Calculated properties

Task: estimate the r²SCAN+U result for Cs2NaCrF6 (space group R-3m).
Answer: formation energy relative to the convex hull 0.0 meV atom⁻¹ and density 4.45 g/cc